Crystal	Symmetry	System	Method	Remark	Activation energy for Os-vacancy-mediated diffusion at equilibrium under Os-rich conditions, referenced to the most stable site [eV]	Equilibrium activation energy for diffusion by the Al vacancy mechanism, relative to its most stable site (Os-rich limit) [eV]	Equilibrium activation energy for diffusion by the Os vacancy mechanism, relative to its most stable site (Al-rich limit) [eV]	Activation energy for Al-vacancy-mediated diffusion at equilibrium under Al-rich conditions, referenced to the most stable site [eV]
OsAl	No. 221	Pd in solid solution, rich limits set by the pure elements or spontaneous vacancies, ignoring other compounds	optB86b-vdW on r²SCAN geometries	the same calculation in r2SCAN missed its lab check; this route is in doubt	4.12	8.08	3.38	10.29